Computed values

formula	symmetry	case	functional	remark	top zone-centre optical mode [cm^-1]
chalcopyrite ZnSnAs2	I-42d	-2.4% axial strain in the [001] direction	PBEsol	doubtful: differences from other cells or methods may come from unequal k-meshes, smearings or other settings; without LO-TO splitting	240